Calculated properties

[SOGGA] PtAuCu6 (space group P4/mmm), Ni substituting for Pt, 1 in 4: density of states within about 0.4 eV of the Fermi energy = 0.319 states/eV per atom
[DFT-r2SCAN] tetragonal BaPtSi3 (100) surface (space group I4mm), 11.0 Å thin film: work function φ = 3.5 eV
[DFT-r2SCAN] pyrochlore mercury pyroantimonate, neutral oxygen-site vacancy (V_O) (4-fold site), periodic cell with 44 atoms: calculated maximum gap around the Fermi energy = 1.276 eV, calculated gap between the highest occupied and lowest unoccupied levels = 1.276 eV
[BEEF-vdW] Pd6SnBi2 (space group Cm), Al substituting for Sn, 1 in 4: density of states within about 0.4 eV of the Fermi energy = 0.400 states/eV per atom
[DFT-PBEsol] BaCd, (110) slab, approximately 9 Å thick: work function φ = 2.6 eV
[PET-OMat-S (machine-learned potential)] Zr4PdPt3In8 (space group I4/mmm): bulk modulus K = 108 GPa
[DFT-PBEsol] monoclinic Ba2CN2I2 (space group C2/m), neutral antisite iodine on the carbon sublattice (I_C), periodic cell with 28 atoms: M_tot per cell = 1 μB, maximum site-projected spin moment = 0.271 μB
[DFT-r2SCAN] rhombohedral MgZnF2 (space group R-3m) (remark: doubtful): unit-cell edge length c = 25.50 Å, mean interatomic distance between zinc and its 12 nearest neighbouring atoms = 3.326 Å
[LC-ωPBE] triclinic Cd6ZnHgS6Te2 (space group P1): calculated energy gap = 5.7 eV
[DFT-PBEsol] β-Na2ThF6 (10-10) surface, 5.2 Å thin film: electron affinity χ = 1.3 eV
[DFT-r2SCAN] tetragonal Ti3CoZn2 (101) surface (space group P4/mmm), 11.5 Å thin film (remark: doubtful): nearest-neighbor distance averaged over all atoms = 2.553 Å, film thickness (nucleus to nucleus) = 11.05 Å, closest atom–atom distance = 2.269 Å
[DFT-HSE06] tetragonal Sc3Pd2 (110) surface (space group P4/mmm), 4.6 Å thin film: density of states within about 0.2 eV of the Fermi energy = 0.730 states/eV per atom
[DFT-PBEsol] bixbyite yttrium oxide, tantalum at the yttrium position (Ta_Y) (site 1 of 2), substitution level 1/16 (remark: doubtful: the cell isn't fully relaxed): substitutional energy = 4.9 eV
[DFT-PBEsol] hexagonal La3CoAl3Si2 (10-10) surface (space group P-62m), 6.1 Å thin film: calculated energy gap = 0.0 eV
[DFT-HSE06] tetragonal Mg2Pt9Sb (space group P4/mmm), cadmium at the magnesium position (Cd_Mg), substitution level 1/8: density of states within about 0.4 eV of the Fermi energy = 0.480 states/eV per atom
[DFT-PBEsol] tetragonal BaLaTi2O5 (space group P4/mmm), hafnium at the barium position (Hf_Ba), substitution level 1/4: density of states within about 0.4 eV of the Fermi energy = 0.512 states/eV per atom